We ran RPBE//r2SCAN+rVV10 on the reaction Ga(HCOO)* + F* + HCOOH(g) → Ga(HCOO)2* + HF(g) at the added Ga atom (originally bonded to 6 F) on GaF3(01-12) plus one GaF3 unit (simulation cell with a 2.01 nm² cross-section parallel to the surface) (remark: not checked against measurements; a state may be metastable) and found that its ΔE of ligand uptake is -0.12 eV.
We ran HSE06-D3//r2SCAN+rVV10 on N2/fluorinated rutile-SnO2(110) (F_t 4.7 nm⁻², F_br 4.7 nm⁻²) (not dissociated, surface concentration 0.78E14 cm-2) (remark: not checked against measurements; depends on the slab's thickness) and found that its E_slab+ads − E_slab − E_ads,free is -0.17 eV.